Computed values

A Cl atom (in ClH2Si; bonded to Si) of reacted SiH2Cl2 (split into ClH2Si (on O) and Cl (on Al)) on hydroxylated α-Al2O3(1-102) (4.1 terminal OH/nm², 4.1 bridging OH/nm²) (at a coverage of 0.82/nm²) was studied in r2SCAN ΔSCF on r2SCAN+rVV10 geometries (remark: not checked against measurements; other products may be lower), where its Cl 2p3/2 binding energy minus that of Cl bonded to Si in gaseous SiH2Cl2 equals -0.48 eV, its ΔBE_initial(Cl 2p3/2) vs. Cl bonded to Si in SiH2Cl2(g) equals 0.69 eV and its electronic relaxation part of the chlorine 2p3/2 XPS shift, referenced to Cl attached to Si in SiH2Cl2 vapour equals -1.17 eV.